{"formula": "LuYO3", "sg": "P3m1", "case": "on the lattice of LaYO3", "xc": "DFT-PBEsol", "elastic tensor component C11 [GPa]": 154.1, "elastic tensor component C12 [GPa]": 64.72, "elastic tensor component C13 [GPa]": 39.52, "elastic tensor component C33 [GPa]": 113.8, "elastic tensor component C44 [GPa]": 37.03}
{"formula": "Hg2AsI", "sg": "R3m", "xc": "PBE+D3(BJ)", "cell volume per atom [A^3/atom]": 34}
{"formula": "Cu3PS4", "sg": "Pm", "xc": "rVV10", "N(E) within ~0.2 eV of E_F [states/eV per atom]": 0.401}
{"formula": "SnSi2Ge3", "sg": "P3m1", "case": "-1.6% biaxial strain in the (11-20) plane", "xc": "DFT-PBE", "computed VBM–CBM gap [eV]": 0.0}
{"formula": "InGaAl2As2Sb2", "sg": "Pm", "case": "+2.4% biaxial strain in the (001) plane", "xc": "SevenNet-l3i5 (machine-learned potential)", "cell volume per atom [A^3/atom]": 29}
{"formula": "LaO", "sg": "Fm-3m", "xc": "DFT-PBE", "cell volume per atom [A^3/atom]": 17}
{"formula": "Ru11Co", "sg": "Pmm2", "xc": "WC", "N(E) within ~0.4 eV of E_F [states/eV per atom]": 0.935, "spin polarization near the Fermi level [%]": 0.17, "highest spin magnetic moment among all atomic sites [μ_B]": 0.673}
{"formula": "AuSbTe2", "sg": "R3m", "case": "-1.5% biaxial strain in the (11-20) plane", "xc": "DFT-PBE", "lattice parameter c [Å]": 20.89, "density [g/cc]": 8.676, "avg. NN distance r_NN [Å]": 2.893, "shortest Te–neighbor distance in the first coordination shell [Å]": 2.817, "first-shell Te bond distance (max.) [Å]": 3.320, "strain component in the direction normal to (11-20) [%]": 1.690}
{"formula": "klockmannite CuSe", "sg": "P63/mmc", "case": "at 10 GPa", "xc": "PBE+D2", "N(E) within ~0.4 eV of E_F [states/eV per atom]": 0.288}
{"formula": "Cd5S4Te", "sg": "R3m", "xc": "DFT-HSE06", "computed VBM–CBM gap [eV]": 0.6, "measured": "CdS0.8Te0.2 (alloy, wurtzite, P63mc): optical gap 2.0 eV (film, direct allowed transition, optical transmission)"}
{"formula": "SnSi3Ge4", "sg": "P3m1", "xc": "DFT-PBEsol", "a-axis lattice constant [Å]": 4.000, "lattice parameter c [Å]": 26.42, "density [g/cc]": 4.475, "avg. NN distance r_NN [Å]": 2.424}
{"formula": "Nb2WCrN4", "sg": "Amm2", "xc": "DFT-PBEsol", "first-shell N bond distance (max.) [Å]": 2.195}
{"formula": "GeSn2C3", "sg": "C2/m", "xc": "DFT-PBEsol", "computed VBM–CBM gap [eV]": 0.0}
{"formula": "Ti2MoVSi4", "sg": "Pmm2", "case": "-3% biaxial strain in the (010) plane", "xc": "DFT-PBE", "N(E) within ~0.2 eV of E_F [states/eV per atom]": 0.570, "energy difference ΔE with respect to the unstrained lattice [meV per atom]": 21.36, "direction-averaged in-plane stress σ_ip (positive for tension) [GPa]": -8.355}
{"formula": "La3Sc2N5", "sg": "C2/m", "case": "+0.5% biaxial strain in the (001) plane", "xc": "MACE-MPA-0+D3(BJ) (machine-learned potential)", "energy difference ΔE with respect to the unstrained lattice [meV per atom]": 0.640, "direction-averaged in-plane stress σ_ip (positive for tension) [GPa]": 1.329}
{"formula": "MgZn4O5", "sg": "I-4m2", "case": "-1.5% uniaxial strain along [001]", "xc": "SevenNet-0 (machine-learned potential)", "energy difference ΔE with respect to the unstrained lattice [meV per atom]": 0.415, "uniaxial tensile stress (negative in compression) [GPa]": -0.695}